At the DFT (PBE) level, Pd7Al2Ga2 in P-6m2 shows a N(E) within ~0.4 eV of E_F of 0.378 states/eV per atom. According to WC, ZrHf2TaSi8 in C222 (cell parameters taken from ZrTi2TaSi8) has a N(E) within ~0.4 eV of E_F of 0.237 states/eV per atom. At the DFT (r2SCAN) level, V7WCN5 in Amm2 (+5.4% shear deformation between [100] and [010]) shows a N(E) within ~0.4 eV of E_F of 0.477 states/eV per atom, a ΔE vs. the undeformed cell of 19.05 meV/atom and a shear stress τ of 11.31 GPa. At the DFT-LDA level, alpha-RhBi2 shows a N(E) within ~0.4 eV of E_F of 0.374 states/eV per atom. According to DFT (PBEsol), AlBAs2 in Cm (+1.5% biaxial strain parallel to (001), zero out-of-plane strain) has a N(E) within ~0.4 eV of E_F of 0.166 states/eV per atom, a ΔE vs. the undeformed cell of 3.480 meV/atom and an avg. in-plane stress (+ = tension) of 1.885 GPa. At the DFT-LDA level, Ti3Fe6Sn2C in P-3m1 shows a N(E) within ~0.4 eV of E_F of 0.624 states/eV per atom. At the DFT (PBEsol) level, Zr2TaCo2Si3 in Cmc21 (+1.6% equibiaxial strain in (001)) shows a N(E) within ~0.4 eV of E_F of 0.651 states/eV per atom, a ΔE vs. the undeformed cell of 8.868 meV/atom and an avg. in-plane stress (+ = tension) of 5.893 GPa. According to DFT (PBE), TaMo2N3 in P-6m2 has a N(E) within ~0.4 eV of E_F of 0.403 states/eV per atom. According to r2SCAN+rVV10, Fe9PtNi2 in P4/mmm has a N(E) within ~0.4 eV of E_F of 0.656 states/eV per atom, a spin polarization P close to the Fermi level of -60.43 % and a highest spin magnetic moment among all atomic sites of 2.977 Bohr magnetons. According to rev-vdW-DF2, FeZnTe2 in P-4m2 (+2.4% equibiaxial strain in (001)) (remark: doubtful) has a N(E) within ~0.4 eV of E_F of 0.801 states/eV per atom. At the WC level, TiTaSi4 in C2/m (+1% equibiaxial strain in (001)) shows a N(E) within ~0.4 eV of E_F of 0.415 states/eV per atom. At the DFT (PBEsol) level, Pt10Zn3Sn3 in Amm2 (-1.2% equibiaxial strain in (100)) (remark: doubtful: the average over energy may be far from the value at the Fermi level itself, and can even change the other way) shows a N(E) within ~0.4 eV of E_F of 0.310 states/eV per atom. At the DFT-LDA level, Hf3NbS8 in P2/m (+1.5% uniaxial strain along [010]) (remark: doubtful) shows a N(E) within ~0.4 eV of E_F of 0.263 states/eV per atom. According to r2SCAN+rVV10, Ca3Ga8 in Immm has a N(E) within ~0.4 eV of E_F of 0.309 states/eV per atom. At the DFT-LDA level, TlTi5Se8 in C2/m (3 GPa) shows a N(E) within ~0.4 eV of E_F of 0.620 states/eV per atom. According to DFT-LDA, Ti6AlSiC4 in P-6m2 (-3% axial strain in the [11-20] direction) has a N(E) within ~0.4 eV of E_F of 0.310 states/eV per atom, a ΔE vs. the undeformed cell of 12.78 meV/atom and a longitudinal stress in uniaxial tension (+) or compression (−) of -11.65 GPa.